We ran RPBE//rev-vdW-DF2 on SiH3SiH2 adsorbed on Mo(110) precovered with 4.5 N(CH3)2 per nm² (1.12 nm² cell) (remark: the same calculation in rev-vdW-DF2 missed its lab check on clean surfaces; the layer rearranges into a higher form than its reference, and a lower one may exist; an adsorbed state may be short-lived) and found that its formation energy relative to SiH4(g) and H2(g) is -0.13 eV and its change in adsorption energy relative to the clean surface (positive = weaker binding) is 1.47 eV. We ran HSE06 on an O vacancy in amorphous InGaZnO4 of low density (5.24 g/cm³) (mean over 4 sites with 2 In + 2 Zn around the O site, Fermi level at the conduction band minimum, against ½O2) (remark: a learned potential made the glass; not checked against measurements) and found that its defect formation energy, q = +2 is 3.86 eV. We ran optB88-vdW//rev-vdW-DF2 on the cyclic adsorbate cyclo[CH(O)CHCHCHCH] on a Ru(10-15) slab (remark: the same calculation in rev-vdW-DF2 missed its lab check) and found that its ΔEf (vs. H2O(g), CH4(g), H2(g)) is 3.99 eV. When the Si-terminated MoSi2(10-11) slab (hexagonal bulk structure) with C2H5 adsorbed is calculated with optB88-vdW//rev-vdW-DF2 (remark: the same calculation in rev-vdW-DF2 missed its lab check), the formation energy relative to CH4(g) and H2(g) is 0.58 eV. We ran optB88-vdW//rev-vdW-DF2 on CH3NHCH adsorbed on RhSi(011) (MnP type, b < a < c setting) with Si termination (remark: the same calculation in rev-vdW-DF2 missed its lab check) and found that its ΔEf (vs. CH4(g), NH3(g), H2(g)) is 1.72 eV. We ran r²SCAN+rVV10//rev-vdW-DF2 on the SiH3/W(110) adsorption system (remark: the same calculation in rev-vdW-DF2 missed its lab check) and found that its formation energy relative to SiH4(g) and H2(g) is -2.69 eV. We ran r2SCAN on one added water molecule (whole or as two hydroxyls) in amorphous In-Ga oxide (In:Ga = 1:2) (at a site beside a void where it rests at charge 0 as two hydroxyls, with O bonded to Ga at 1.84 Å, Ga at 1.94 Å, and O bonded to Ga at 1.93 Å, Ga at 2.01 Å, Fermi level at the conduction band minimum, against water vapour) (remark: a learned potential made the glass; not checked against measurements, and a related check on crystals missed; without dispersion; one site in one model) and found that its defect formation energy, q = 0 is -1.46 eV. We ran RPBE//rev-vdW-DF2 on c-CCCHCHCH on CoSi(100) with mixed Co/Si termination (remark: the same calculation in rev-vdW-DF2 missed its lab check) and found that its formation energy relative to CH4(g) and H2(g) is 7.82 eV. When an O vacancy near the monoclinic-HfO2(001)/amorphous-SiO2 interface (0.2 Å into the monoclinic HfO2 from interface 1, at a site bonded to 2 Hf + 1 Si, Fermi level at the VBM of monoclinic HfO2, against O2 molecules) is calculated with r2SCAN (remark: one site in one model; the defect moves or rebonds away from this site; not checked against measurements), the formation energy (q = +2) is -0.99 eV. We ran HISS on N on O's site in amorphous In-Ga oxide (In:Ga = 3:1) (at an O site originally bonded to Ga at 1.97 Å, In at 2.12 Å, In at 2.19 Å, In at 2.32 Å, Fermi level at the conduction band minimum, against ½N2 and ½O2) (remark: a learned potential made the glass; not checked against measurements, and a related check on crystals missed; a single hole may be bound too weakly; one site in one model) and found that its defect formation energy, q = 0 is 5.05 eV. We ran RPBE//rev-vdW-DF2 on the CH3C(CH3)NH2/Rh(111) adsorption system (remark: the same calculation in rev-vdW-DF2 missed its lab check) and found that its ΔEf (vs. CH4(g), NH3(g), H2(g)) is 2.78 eV. When H interstitial in amorphous In-Ga-Zn-O (In:Ga:Zn = 2:2:1) (mean over 5 sites with 1 In + 1 Zn around the site, Fermi level at the conduction band minimum, against ½H2) is calculated with HSE06 (remark: a learned potential made the glass; not checked against measurements), the formation energy E_f of the -1 charge state (-1 state restricted to the hydride) is 1.17 eV. We ran rev-vdW-DF2 on NbHCp2 adsorbed on Si-terminated NbSi2(10-12) (remark: this method missed its lab check) and found that its formation energy with Nb(s), CH4(g) and H2(g) as reference states is 9.05 eV. We ran HSE06 on a Si vacancy near the interface of pseudomorphic Si0.75Ge0.25 on Si(001) (4.8 Å into the Si0.75Ge0.25 from interface 1, at a site bonded to 4 Si, Fermi level at the VBM of Si0.75Ge0.25, against Si) (remark: one site in one model; includes a wider rearrangement of the stack; not checked against measurements) and found that its formation energy (q = 0) is 3.68 eV and its formation energy (q = -2) is 4.87 eV. When Ni(NO) on Ni-terminated δ-Ni2Si(100), indexed with b < a < c is calculated with RPBE//rev-vdW-DF2 (remark: the same calculation in rev-vdW-DF2 missed its lab check), the E_form using solid Ni and NH3, H2O and H2 gases as references is 2.17 eV. We ran HISS on amorphous indium zinc oxide (1:3 In:Zn) with one O replaced by N (at an O site originally bonded to Zn at 1.93 Å, Zn at 1.96 Å, In at 2.17 Å, Zn at 2.19 Å, Fermi level at the conduction band minimum, against ½N2 and ½O2) (remark: a learned potential made the glass; not checked against measurements, and a related check on crystals missed; one site in one model) and found that its defect formation energy, q = +1 is 5.54 eV and its defect formation energy, q = -1 is 3.73 eV.